First-principles data

[r2SCAN ΔSCF] amorphous phase of InGaZnO4 (270 K/ps quench), O atom (neighbours Zn at 2.00 Å (which has 4 O), In at 2.04 Å (5 O), Ga at 2.04 Å (5 O), In at 2.33 Å (5 O); 2.92 Å from the defect) at an O vacancy (charge 0; the missing O was bonded to 2 In and 2 Zn; nearest metals Zn at 1.7 Å, In at 1.9 Å, In at 2.1 Å, Zn at 2.6 Å and Zn at 3.2 Å) (remark: not checked against measurements; a learned potential made the glass): core-level O 1s binding-energy shift (relative to its element's mean in the defect-free film) = -0.39 eV